We ran DD-PBE0 on HSE06 geometries on the (O$_\text{i}$–O$_\text{i}$) defect complex in hexagonal La$_{2}$O$_{3}$ (charge -1, spin 1/2, about C1 symmetry, nucleus: O with 6 O at 2.41 to 2.65 Å and 6 La at 2.53 to 2.72 Å, part of the defect and with the most spin) (remark: this charge is never the stable one) and found that its isotropic hyperfine parameter a for ¹⁷O is -38.4 MHz, its axial component of the ¹⁷O hyperfine tensor, (A∥ − A$_{iso}$)/2 is -114 MHz, its ¹⁷O nuclear quadrupole coupling e²Qq/h is -13.6 MHz and its Voronoi spin population of the atom is 0.749 electrons. When Ni(iPr-amd)2 adsorbed on Al-terminated Ni2Al3(10-11) (iPr-amd: N,N'-diisopropylacetamidinate) is calculated with r2SCAN+rVV10//rev-vdW-DF2 (remark: the same calculation in rev-vdW-DF2 missed its lab check on binding energies; some starts fell apart, so it may be short-lived), the ΔG of adsorption at 200 °C and a pressure of 10 Pa, harmonic adsorbate model is -3.43 eV, the ΔG of adsorption at 300 °C and a pressure of 10 Pa, harmonic adsorbate model is -3.05 eV and the ΔG of adsorption at 400 °C and a pressure of 10 Pa, harmonic adsorbate model is -2.67 eV. We ran HISS on interstitial oxygen in amorphous indium gallium zinc oxide (In:Ga:Zn = 2:1:2) (at a site where it rests at charge 0 as a peroxide ion, with O bonded to Ga at 1.97 Å, In at 2.24 Å, and O bonded to Zn at 1.98 Å, Zn at 2.00 Å, Zn at 2.43 Å) (remark: a learned potential made the glass; not checked against measurements, and a related check on crystals missed; one site in one model; a lower form exists; includes a lasting rearrangement of the glass) and found that its E$_{c}$ − ε(0/2−) is 1.29 eV and its ε(0/2−) − E$_{v}$ is 1.85 eV. We ran r2SCAN-D4//ωB97X-D3(BJ) on the product complex for the gas-phase ligand-exchange reaction TaH$_{2}$(CH$_{3}$)Cl$_{2}$ + BH$_{3}$ → TaH$_{3}$Cl$_{2}$ + BH$_{2}$CH$_{3}$ (calculated as a singlet) (remark: not checked against measurements) and found that its H$_{rel}$ (298 K, separated reactants as zero) is -210.8 kJ mol⁻¹. We ran harmonic transition-state theory on r2SCAN+rVV10//rev-vdW-DF2 on the reaction Rh(cod)(Cp)* → Rh(cyclo[CH2CH2CHCHCH2CHCHCH])(Cp)* + H* on Rh(211) (cod: 1,5-cyclooctadiene) (remark: the same calculation in rev-vdW-DF2 missed its lab check on barriers; an adsorbate's ring lies on the surface, and has nearly left its metal; the slab's lower magnetic state isn't used) and found that its log10(k$_{f}$/s⁻¹) at 200 °C is 9.6, its log10(k$_{f}$/s⁻¹) at 300 °C is 10.2, its log10(k$_{f}$/s⁻¹) at 400 °C is 10.6 and its log10 of the site-normalized backward rate constant in s⁻¹ at unit coverages, 300 °C is -2.4. We ran B3LYP-D4/C-PCM with no outer waters on [Cu(NH$_{2}$OH)$_{3}$(H$_{2}$O)$_{3}$]2+ in water (octahedral, doublet, ligand bound by 1 O on N and 2 amine N, protonated at O on N ×2 and amine N; ligand, in any protonation state: hydroxylamine) and found that its highest ν$_{harm}$ is 3841 1/cm. When gallium- and yttrium-codoped wurtzite AlN, with 16.7% and 16.7% of cation sites occupied, respectively (no applied stress, one quasirandom Al$_{32}$Ga$_{8}$Y$_{8}$N$_{48}$ supercell, single-domain homogeneous reversal by way of the h-BN-type structure) is calculated with PBEsol, the P$_{s}$ = ΔP/2 along the c axis is 119.7 μC/cm². When a single Ag adatom on bare TaC(100) is calculated with transition-state theory on RPBE with r2SCAN+rVV10's prefactor (remark: the same calculation in r2SCAN+rVV10 missed its lab check on barriers; only a scale, as the barrier is under 3 kT), the single-path hopping rate in the most favourable direction at 25 °C is 1.8e+11 s⁻¹, the single-path hopping rate in the most favourable direction at 100 °C is 2.4e+11 s⁻¹, the single-path hopping rate in the most favourable direction at 250 °C is 3.1e+11 s⁻¹ and the single-path hopping rate in the most favourable direction at 400 °C is 3.7e+11 s⁻¹. When (CH3)2NH adsorbed on the clean Nb(110) surface (0.81 intact molecules per nm²) is calculated with r2SCAN+rVV10 (remark: this method missed its lab check), the energy of adsorption, negative when adsorption is favorable is -1.29 eV. When an O atom (bonded to 1 C at 1.41 Å and 1 Si at 1.64 Å with an angle of 133°; bonded to the added C; 0.3 Å into the amorphous SiO2 from the interface) at C on Si's site (charge 0; 0.9 Å into the 4H-SiC from the interface) in a stack of nitrided SiO$_{2}$ layer on (11-20)-oriented 4H-SiC is calculated with r2SCAN ΔSCF on HSE06 geometries (remark: atoms' shifts narrowly missed their lab check; one small model of the interface), the XPS binding-energy shift of O 1s from the same atom's defect-free value is 0.16 eV. We ran optB88-vdW//rev-vdW-DF2 on the surface reaction HCOOH_ads → COOH_ads + H_ads on Ru(0001) with 5.9 × 10¹⁴ cm⁻² of preadsorbed Cl (periodic surface cell of 1.02 square nanometres) (remark: not checked against measurements) and found that its surface reaction energy ΔE, each adsorbate in its own cell is -0.15 eV. When the band of the O-H stretch of weakly hydrogen-bonded OH bonded to Si (one mode per cell) at the reacting site after the step O-H* + Hf(MeCp)2Me(OMe) → O-Hf(MeCp)Me(OMe)* + MeCpH on α-cristobalite SiO$_{2}$(101) surface with 4.9 single silanol groups per nm² (slab model with a cell area of 1.6 nm²) is calculated with rev-vdW-DF2 (remark: not checked against measurements; the product may have lower forms), the IR intensity per cell from the dynamic dipole normal to the surface is 0.1 km/mol. When an O atom (in C6O5W; bonded to C; 5.1 Å above the adsorbate-free surface's top heavy atom) of reacted W(CO)6 (split into C6O5W (on Al and N) and O (on Al)) on clean AlN(10-10) slab (adsorbed at a surface density of 1.08 × 10¹⁴ per cm²) is calculated with r2SCAN+rVV10 (remark: other products may be lower), the internuclear distance of the oxygen-carbon bond is 1.14 Å. When an N atom (in H3N2; bonded to H and N, and to 2 In of the surface) of the adsorbed product of the step OH* + N2H4 → NHNH2* + H2O on hydroxylated bixbyite In2O3(111), with 3.4 bridging OH per nm² (coverage 0.56 per nm²) is calculated with PBEsol ΔSCF on r2SCAN+rVV10 geometries (remark: not checked against measurements; the product may have lower forms), the N 1s core-level shift with respect to N bound to 2 H and another N in gaseous N$_{2}$H$_{4}$ is -2.60 eV. We ran r2SCAN+rVV10 on polar orthorhombic (Pca21) Hf0.5Zr0.5O2 with S on 6.25% of the anion sites (stress-free, one quasi-random Hf16Zr16O60S4 cell, uniform polarization reversal with oxygen crossing the cation planes, through Pbcm) (remark: not checked against measurements) and found that its barrier height for polarization switching is 67.3 meV per formula unit, its energy offset of the reversed-polarization state from the starting state, without dopant migration is 2.1 meV per formula unit and its P$_{s}$ = ΔP/2 along the c axis is 53.3 μC/cm². We ran DD-r2SCAN on the (v$_\text{O}$–Al$_\text{Hf}$) defect complex in monoclinic HfO$_{2}$ (O site, CN = 3 (Hf), d$_{avg}$ = 2.08 Å, M = 1 μB (q = +2), 0 μB (q = +1), metastable at q = +1) and found that its ε(2+/1+) − E$_{v}$ is 1.09 eV and its E$_{c}$ − ε(2+/1+) is 5.49 eV. We ran transition-state theory on r2SCAN+rVV10 on one N2 molecule in borosilicate glass with four B to 15 Si (modelled as Si30B8O72) (at one cell's bottleneck, in a ring of 9 Si, 1 B and 10 O atoms, centred 1.98 Å from the nearest atom of the undisturbed glass, closest contact N to B 2.50 Å) (remark: not checked against measurements; the glass is a bond-switching model; may hold only below about 10^5 Pa; uncertain by an order of magnitude or more; a real film may be far more permeable) and found that its base-10 logarithm of the gas permeability of that cell in mol/(m·s·Pa) at 25 °C in the dilute limit is -26.4. We ran DD-r2SCAN on Ta$_\text{Cd}$ in Cd1 Te1 (overall spin moment 0 μB when the defect charge is +3, 1 μB when it is +2) (remark: such values missed their lab check) and found that its vertical emission energy for radiative electron capture at charge state +3 is 1.22 eV, its vertical photoionisation energy for electron release from charge state +2 is 1.80 eV and its E$_{opt}$ (vertical), hole photoionization to the valence band from charge +3 is 0.58 eV. When a Ru atom (bonded to 1 Si at 2.50 Å and 11 Ru at 2.61 to 2.76 Å; bonded to the added Si; 2.1 Å into the electrode from the electrode's outer plane) at Si on Ru's site (in the electrode's outer plane) in a stack of Ru(0001)–amorphous SiO$_{2}$–Ru(0001) junction with O added at an areal density of 1.1 nm⁻² is calculated with PBEsol ΔSCF on r2SCAN geometries (remark: atoms' shifts narrowly missed their lab check; one small model of the interface), the ΔBE (Ru 3d, Fermi-referenced solid minus vacuum-referenced RuO$_{4}$ gas) is -14.71 eV, the Ru 3d BE shift vs. the mean BE inside the defect-free electrode is -0.13 eV, the Ru 3d initial-state shift with respect to the average binding energy in the electrode interior of the defect-free stack is -0.08 eV and the screening contribution to the Ru 3d binding-energy shift, referenced to the average inside the electrode of the defect-free stack is -0.05 eV. When vacancy-mediated migration of gallium in hexagonal Si3 Ti5 (P6$_{3}$/mcm, No. 193) (substitutional on the Ti site, paired with V_Ti) is calculated with r2SCAN, the Ga magnetic moment in the lowest-energy configuration is 0 μB, the ΔV$_{rel}$ (ground state) is -6.3 Å³, the minimum Ga-Si distance in the ground state is 2.57 Å and the minimum Ga-Ti distance in the ground state is 3.00 Å. We ran r2SCAN+rVV10 on a shorted capacitor of tetragonal (P4mm) PbTiO3 (001) between Ag(001) electrodes (16 cation planes thick, ending in TiO2 below and PbO above, fcc Ag strained to fit the film, abrupt single-domain model, polarized toward the top interface, reached by spontaneous reversal from the opposite polarity, at the interface that the polarization points toward) (remark: not checked against measurements; the electrode is strained by up to 5.0%; the film reconstructed here) and found that its areal number density of film Pb to electrode Ag contacts is 6.6 per nm², its smallest interatomic separation between film-side Pb and electrode-side Ag is 2.82 Å and its interatomic distance averaged over Pb(film)···Ag(electrode) contacts is 2.82 Å. We ran optB88-vdW//rev-vdW-DF2 on the reaction Al(CH3)3* → Al(CH3)2* + CH3* on Al-terminated Al3Ti(110) precovered with 3.6 CH3CH(CH3)O per nm² (1.4 nm² cell) (remark: this method puts whole depositions too far uphill; an adsorbed state may be short-lived; the layer rearranges into a higher form than its reference, and a lower one may exist) and found that its surface reaction energy ΔE, each adsorbate in its own cell is -0.43 eV. We ran HSE06 ΔSCF on r2SCAN+rVV10 geometries on a W atom (in Cl3W; bonded to 3 Cl, and to 3 O of the surface) of the adsorbed product of the step O-H* + O-WCl4* → (O)2WCl3* + HCl (earlier: WCl5 binds at O-H and loses Cl as HCl) on α-Al$_{2}$O$_{3}$ (0001) (hydroxylated, bridging OH: 15.3 nm⁻²) (adsorbed at a surface density of 0.73 × 10¹⁴ per cm²) (remark: not checked against measurements; the product may have lower forms; less sure, as electrons probably drifted into a level that the hole pulls down; about the mean of a spin-split line; less sure for a transition metal in a compound) and found that its ΔE$_{B}$(W 4f7/2) relative to W bound to 6 F in WF$_{6}$(g) is -7.57 eV. When the reaction Cu(C2H4)* → Cu* + C2H4* on Al/Cu-terminated θ-CuAl2(101) is calculated with RPBE//rev-vdW-DF2, the energy barrier for the surface reaction from the adsorbed initial state is 0.60 eV. When Al on Zr's site next to interstitial H in monoclinic ZrO2 (P21/c) (charge -1, spin 1/2, about C1 symmetry, nucleus: Zr with 7 O at 2.07 to 2.32 Å, 3.32 Å from the atom with the most spin) is calculated with PBEsol on HSE06 geometries (remark: hardly checked against measurements for such a metal; this charge is never the stable one; the orbital term is left out, and may be large; the isotropic part lacks core polarization), the ⁹¹Zr dipolar hyperfine term T (A∥ = a$_{iso}$ + 2T) is -2.40 MHz. When Ti(N(CH3)2)3Cp adsorbed on N/Ti-terminated TiN(100) is calculated with rev-vdW-DF2, the shortest N-Ti distance (adsorbate N, surface Ti) is 2.35 Å and the largest Ti-N bond length inside the adsorbate is 2.26 Å. We ran LAK on r2SCAN geometries on an O atom (bonded to 3 Ga and 1 Zn; 3.76 Å from the defect) at interstitial H (charge -1; as a hydroxyl; nearest metals Zn at 2.2 Å, Ga at 2.2 Å, In at 2.7 Å, Zn at 2.8 Å and Ga at 3.1 Å) in amorphous indium gallium zinc oxide with an atomic ratio of In:Ga:Zn = 1:2:1 (remark: such values missed their lab check; a learned potential made the glass; metals trap two of the electrons, and in HSE06 such forms are almost never as stable as charge +1) and found that its ¹⁷O quadrupole coupling constant (C_Q) is 3.38 MHz. When the I-transfer step from adsorbed MoO$_{2}$I$_{2}$ to the Mo(111) surface, MoO$_{2}$I$_{2}$* → MoO$_{2}$I* + I* is calculated with optB88-vdW//rev-vdW-DF2 (remark: the same calculation in rev-vdW-DF2 missed its lab check; a bond is so stretched that an adsorbate may be little more than its pieces; it probably has a faster way to split), the energy barrier for the surface reaction from the adsorbed initial state is 0.53 eV. When Al(CH$_{3}$)$_{2}$Cl* → Al(CH$_{3}$)Cl* + CH$_{3}$* on Cp-precovered (3.0 nm⁻²) Al/Sc-terminated Al$_{3}$Sc(111) (periodic surface cell of 2.03 square nanometres) is calculated with harmonic transition-state theory on RPBE//rev-vdW-DF2 (remark: the surface itself rearranges; may include a further rebuilding of the surface; any barrier to entering the layer is left out; may be too fast, as any rise to the separated fragments isn't counted), the base-10 logarithm of the reaction probability per incident gas molecule at 300 °C, if not blocked by the layer is -20.1. We ran r2SCAN+rVV10//rev-vdW-DF2 on the reaction Sc(Me-amd)Cp2* + H* → Sc(Me-amd)(Cp)* + CpH* on Sc/Si-terminated ScSi(010) (axes c < a < b) (Me-amd: N,N'-dimethylacetamidinate) (remark: the same calculation in rev-vdW-DF2 missed its lab check; an adsorbate's ring lies on the surface, and has nearly left its metal; the path may rise further; only an estimate, as no saddle converged) and found that its E$_{TS}$ − E$_{IS}$, with the reactants adsorbed separately as the initial state is 2.27 eV. We ran r2SCAN ΔSCF on HSE06 geometries on an O atom (bonded to 1 Ga at 1.86 Å, 2 Zn at 1.99 to 2.11 Å and 1 Hf at 2.31 Å; 2.9 Å from the defect's centre; 0.8 Å into the amorphous InGaZn4O7 from the interface) at an O vacancy with 2 N in place of 2 O beside it (charge +2; 0.8 Å into the amorphous InGaZn4O7 from the interface) in a stack of HfO$_{2}$ on InGaZn$_{4}$O$_{7}$ (both amorphous) (remark: atoms' shifts narrowly missed their lab check; one small model of the interface; includes a wider rearrangement of the stack; atoms move off their sites) and found that its XPS binding-energy shift of O 1s from the same atom's defect-free value is -0.17 eV. When an MFM capacitor at 0 V (ferroelectric: Pca21 Hf$_{0.5}$Zr$_{0.5}$O$_{2}$ (111), both electrodes: Rh (111)) (6 cation planes thick, ordered alloy, fcc Rh strained to fit the film, abrupt single-domain model, polarization counted from cubic fluorite, with 1/2 O added and 1/2 H added for each outermost cation at its top interface) is calculated with LDA on r2SCAN+rVV10 geometries (remark: not checked against measurements; such voltages were far off in lab checks, mostly with the wrong sign), the built-in potential V$_{bi}$ (n-type Schottky barrier at the top electrode minus that at the bottom, at D = 0) is 0.21 V.